| Crystal | System | Method | Remark | Common logarithm of the net per-site reaction rate in s⁻¹ at 150 °C, competition from other reactions ignored | Common logarithm of the net per-site reaction rate in s⁻¹ at 250 °C, competition from other reactions ignored | Common logarithm of the net per-site reaction rate in s⁻¹ at 350 °C, competition from other reactions ignored |
|---|---|---|---|---|---|---|
| methylated amorphous SiO2 (a model of SiOCH), with 2.8 Si-CH3 and 1.4 OH per nm² | reaction O-H* + Ru(EtCp)2 → O-Ru(EtCp)* + EtCpH (Ru(EtCp)2 = bis(ethylcyclopentadienyl)ruthenium) at a full inhibitor layer of butyltrihydroxysilane (bound by Si(nBu)(OH)3 → SiC4H11O3* + H*; 2.8 per nm²), less one molecule per cell,, 1.45 nm² cell, gas at 10 Pa | transition-state theory on HSE06-D3(BJ)//r2SCAN+rVV10 | not checked against measurements; one patch of a glass that a learned potential made; the slab may have a lower form; with estimated vibrations | -25.4 | -20.8 | -17.6 |